DFT-PBEsol predicts that the solute In on the (111) surface of Ir (space group Fm-3m) (unreconstructed, with the B step (close-packed, with a triangular microfacet), on the vicinal (332) surface with terraces 12.5 Å wide, one In per 8.1 Å of step, with In attached to the step as an adatom) has a height above the unrelaxed step edge of 0.09 Å, an offset from the unrelaxed step edge towards the lower terrace of 2.32 Å and a shortest In-Ir distance of 2.78 Å.
DFT-PBEsol gives the Ag impurity on the (111) surface of rhodium (Rh) (space group #225) (vicinal (332) face without reconstruction, 12.3 Å terraces separated by close-packed B ledges (triangular microfacets), one ledge-attached Ag adatom per 8.0 Å of ledge) a height above the unrelaxed step edge of 0.03 Å, an offset from the unrelaxed step edge towards the lower terrace of 2.32 Å and a shortest Ag-Rh distance of 2.71 Å.
DFT-PBEsol predicts that atomic silicon adsorbed on the (0001) surface of ruthenium (Ru) (space group #194) (unreconstructed, on the close-packed B step with triangular microfacet, vicinal (01-19), mean terrace 10.5 Å, A and B steps in alternation, one Si per 8.1 Å of step edge, step-adsorbed Si binding 1 Ru of the step foot, 2 Ru of the terrace and 2 Ru of the step edge) has a height above the unrelaxed step edge of -0.30 Å, an offset from the unrelaxed step edge towards the lower terrace of 2.11 Å and a shortest Si-Ru distance of 2.37 Å.
DFT-PBEsol predicts that the Bi impurity on the (110) surface of molybdenum (Mo) (space group #229) (surface: vicinal (5 4 -1), unreconstructed, step direction: [1-11], terrace width: 11.5 Å, line density: 1 Bi per 8.1 Å of step, site: step foot, top layer, substituting Mo) (remark: the guest largely left this site as it relaxed) has a height above the unrelaxed step edge of -0.56 Å, an offset from the unrelaxed step edge towards the lower terrace of 2.20 Å and a shortest Bi-Mo distance of 2.79 Å.
DFT-PBEsol gives adsorbed atomic O on the (100) surface of TiN (space group Fm-3m) (unreconstructed, with the step along [010], on the vicinal (501) surface with terraces 10.5 Å wide, one O per 8.4 Å of step, with O at the step, bonded to 1 Ti of the step's foot and 1 Ti of the step's edge) a height above the unrelaxed step edge of -0.04 Å, an offset from the unrelaxed step edge towards the lower terrace of 1.84 Å and a shortest O-Ti distance of 1.81 Å.
DFT-PBEsol predicts that atomic bromine adsorbed on the (100) surface of copper (Cu) (space group #225) (step-site Br bonded to 2 edge Cu, non-reconstructed (9 -1 1) slab, steps ∥ [011], 11.4 Å terraces, 7.6 Å of step per adsorbate) has a height above the unrelaxed step edge of 1.67 Å, an offset from the unrelaxed step edge towards the lower terrace of 0.96 Å and a shortest Br-Cu distance of 2.35 Å.
DFT-PBEsol gives adsorbed atomic F on the (111) surface of Al (space group Fm-3m) (unreconstructed, with the B step (close-packed, with a triangular microfacet), on the vicinal (332) surface with terraces 13.1 Å wide, one F per 8.5 Å of step, with F at the step, bonded to 1 Al of the step's edge) a height above the unrelaxed step edge of 1.46 Å, an offset from the unrelaxed step edge towards the lower terrace of 0.80 Å and a shortest F-Al distance of 1.69 Å.